Calculated properties

La2Cd3Sn (space group P3m1) by PBEsol → minimum eigenvalue of the electron-phonon resistivity tensor ρe-ph at 300 K 41.67 μΩ·cm, ρ_max/ρ_min over crystal directions 2.82, phonon contribution to the electrical resistivity at 77 K (Ziman formula) 10.98 μΩ·cm, temperature coefficient of resistivity (TCR) due to electron-phonon scattering at 300 K 0.34 % per K, Drude scattering time τ at 300 K 39.4 fs, ħω_p (PBEsol) 1.53 eV